Rb₂PtSe₂ (space group Immm, no. 71) by DFT (PBEsol) => lowest optical phonon at the zone centre (negative if imaginary) 53.98 cm⁻¹, mean electronic relative permittivity 6.110, long-wavelength refractive index (mean over directions) 2.472
LiCd₂GaO₄ (space group I4̄2m, no. 121) by hybrid DFT (HSE06) => lowest optical phonon at the zone centre (negative if imaginary) 110.2 cm⁻¹
Sn₂Pb₂CGe₃ (space group Pmm2, no. 25) by HISS => lowest optical phonon at the zone centre (negative if imaginary) 39.13 cm⁻¹
Au₂AgZn₄ (space group R3̄m, no. 166) by PET-MAD-S 1.6 (machine-learned potential) => lowest optical phonon at the zone centre (negative if imaginary) 38.01 cm⁻¹
In₂Si (space group C2/m, no. 12) by DFT (PBEsol) => lowest optical phonon at the zone centre (negative if imaginary) 18.52 cm⁻¹
CrB-type yttrium monosilicide, +1.5% (100) biaxial strain by DFT (r2SCAN) => lowest optical phonon at the zone centre (negative if imaginary) 150.4 cm⁻¹
ordered TaSi₀.₅Ge₀.₅ (space group Cmmm, no. 65) by PET-OMat-S (machine-learned potential) => lowest optical phonon at the zone centre (negative if imaginary) -92.15 cm⁻¹
AuAgCl₆ (space group R3̄, no. 148), -1.5% (0001) biaxial strain by DFT (PBEsol) => lowest optical phonon at the zone centre (negative if imaginary) 56.71 cm⁻¹
GeBiTe3 (space group R-3), +4.5% uniaxial strain along [1-100] by DFT (LDA) => lowest optical phonon at the zone centre (negative if imaginary) 33.56 cm⁻¹
Sc2SrSnO6 (space group R3), on the lattice of Sc2CaSnO6 by DFT (r2SCAN) => lowest optical phonon at the zone centre (negative if imaginary) 125.7 cm⁻¹, mean electronic relative permittivity 4.077, long-wavelength refractive index (mean over directions) 2.019, birefringence (extraordinary less ordinary index) -0.059
Ag₂GeSeTe₂ (space group Cmc2₁, no. 36) by PET-MAD-S 1.6 (machine-learned potential) => lowest optical phonon at the zone centre (negative if imaginary) 18.17 cm⁻¹, mean lattice thermal conductivity at 300 K 0.388 W/(m K), mean lattice thermal conductivity at 300 K with a single isotope of each element 0.390 W/(m K)
ZrW₂S₅Se (space group Cm, no. 8), +0.75% (001) biaxial strain by rVV10 => lowest optical phonon at the zone centre (negative if imaginary) 52.30 cm⁻¹